{"formula": "hexagonal MgRh6SiAs3", "sg": "P-6m2", "case": "neutral Mg-on-As antisite, 33-atom supercell, elemental reference states", "xc": "PET-MAD-S 1.6 (machine-learned potential)", "formation enthalpy [eV]": 1.15}
{"formula": "(100) orthorhombic cuprous oxide surface", "sg": "Cmcm", "case": "7.4 Å slab", "xc": "MACE-MPA-0 (machine-learned potential)", "surface energy σ [J/m^2]": 0.36}